DFT results

With r²SCAN+rVV10, we obtain for MoP2 [No. 36] (-1% biaxial strain in the (100) plane) a cell volume per atom of 14.5 Å^3/atom.

With r2SCAN meta-GGA, we obtain for Sr2Tl3GaP4 [Cm] a cell volume per atom of 26.4 Å^3/atom.

Calculations on ScRhH6 [R-3m] with r2SCAN meta-GGA yield a cell volume per atom of 7.3 Å^3/atom.

Calculations on As2Sb2SeSTe4 [P2/m] with r²SCAN+D3(BJ) yield a cell volume per atom of 28.3 Å^3/atom.

Calculations on GaHg2Y3 [No. 123] with r²SCAN+D3(BJ) yield a cell volume per atom of 24.1 Å^3/atom.

Calculations on GaIn2Te2Se [No. 164] (+1.5% biaxial strain in the (11-20) plane) with SevenNet-0 (machine-learned potential) yield a cell volume per atom of 28.6 Å^3/atom.

With HSE06 hybrid DFT, we obtain for AgCa2LiBr6 [No. 146] (+4.5% uniaxial strain along [1-100]) a cell volume per atom of 29.7 Å^3/atom.

With PET-OMat-S (machine-learned potential), we obtain for AuK3CsCl3 [No. 221] a cell volume per atom of 38.0 Å^3/atom.

With WC, we obtain for Ga2ZnSe4 [No. 111] a cell volume per atom of 23.5 Å^3/atom.

Calculations on ZrHf2Se4Te2 [No. 156] (at 3 GPa) with rVV10 yield a cell volume per atom of 25.7 Å^3/atom.

Calculations on AlPtY [No. 189] with HSE06 hybrid DFT yield a cell volume per atom of 19.6 Å^3/atom.

With DFT (PBEsol), we obtain for Al2GaPAs2 [No. 119] a cell volume per atom of 22.0 Å^3/atom.

With PET-OMAD-S (machine-learned potential), we obtain for AgNaTe [No. 129] a cell volume per atom of 24.9 Å^3/atom.

Calculations on InAl2NSb2 [Imm2] with DFT (PBEsol) yield a cell volume per atom of 23.1 Å^3/atom.

With HSE06 hybrid DFT, we obtain for LuBiO4 [C2/c] a cell volume per atom of 12.7 Å^3/atom.

Calculations on SnLiP [No. 186] with DFT (PBEsol) yield a cell volume per atom of 19.8 Å^3/atom.